Computed values

| Compound | Case | Theory | Remark | Result |
|---|---|---|---|---|
| H atom loss from gaseous MoO<sub>2</sub>H to form MoO<sub>2</sub> | - | r²SCAN-D4//ωB97X-D3(BJ) | not checked against measurements | BDE(0 K) 3.01 eV |
| Sn in place of Nb at the 180° domain wall on (11-20) in R3c LiNbO3 | the Y wall, charge -1, defect at (0.5, 0.5, 0.5) of the non-polar parent's rhombohedral cell, one defect per 82 Å² of wall | r²SCAN+rVV10 | - | shortest bond length of Sn at its most favorable position at the domain wall 2.01 Å; Sn Bader charge at the energetically favoured wall site 2.63 e; smallest Sn bond length, lower-energy domain 2.01 Å; Bader atomic charge of Sn in the domain where it is most stable 2.62 e |
| amorphous Ga-Zn oxide (Ga:Zn = 1:2) | Ga atom (neighbours O at 1.79, 1.83, 1.92 and 1.93 Å; nearest metal Zn at 2.93 Å; 2.41 Å from the defect) at interstitial H (charge +1; as a hydroxyl; nearest metals Ga at 2.4 Å, Zn at 2.5 Å, Zn at 2.6 Å, Ga at 2.8 Å and Zn at 3.1 Å) | r2SCAN meta-GGA | such values missed their lab check; a learned potential made the glass | NQCC C_Q for Ga-71 21.6 MHz; η (EFG) 0.68 |
| the reaction CCH2CH2CCCHCHC* → CCH2CH2C* + CCHCHC* on Ir(111) precovered with 5.8 O per nm² | 1.03 nm² cell | RPBE//rev-vdW-DF2 | not checked against measurements; the layer rearranges into a higher form than its reference, and a lower one may exist | reaction energy relative to isolated adsorbed species, without coadsorbate interactions -0.04 eV |
| gas-phase reaction HN(CH3)2 + cyclo[OSiH2OSiH2OSiH2] → CH3N(CH3)SiH2OSiH2OSiH2OH | second reactant: a molecular model of a siloxane ring of three Si; surface modeled: silica | ωB97X-D3(BJ) | - | entropy change from separated reactants to the transition state on the singlet potential energy surface at 298 K and 1 bar -166.2 J/(mol K); ZPE(TS) − ΣZPE(isolated reactants) for the singlet path 1.1 kJ mol⁻¹ |
| single gas-phase pair of neutral Mo and La atoms | lowest-energy electronic solution found, vs. two non-interacting atoms | scalar-relativistic r²SCAN | not checked against measurements; r2SCAN's free La atom has a configuration that isn't the lowest in CCSD(T) | interaction energy at a separation of 1.8 Å 2.015 eV; interaction energy at a separation of 2 Å -1.594 eV; interaction energy at a separation of 2.2 Å -2.494 eV |
| amorphous InGaZnO4 of low density (5.24 g/cm³) | O atom (of a hydroxyl; neighbours Ga at 2.02 Å (which has 5 O), In at 2.06 Å (5 O); H at 0.981 Å; 0.98 Å from the defect) at interstitial H (charge +1; as a hydroxyl; nearest metals Ga at 2.5 Å, Ga at 2.6 Å, Zn at 2.6 Å, In at 2.7 Å and Ga at 2.9 Å), 1 eV broadening, energy scale calibrated to ZnO's measured peak | r²SCAN with half a core hole | not checked against measurements; a learned potential made the glass | O K-edge XANES peak height (absolute cross section, peak 1 of 2) 0.52 Mb; O K-edge XAS intensity at the top of peak 2 of 2 (as a cross section) 1.22 Mb |
| the gas-phase protolysis MoO2F2 + HI → MoO2FI + HF | - | PW6B95-D3(BJ)//ωB97X-D3(BJ) | the same calculation in ωB97M-V missed its lab check on activation energies | activation enthalpy at 298 K relative to the separated reactants on the singlet surface 46.5 kJ mol⁻¹ |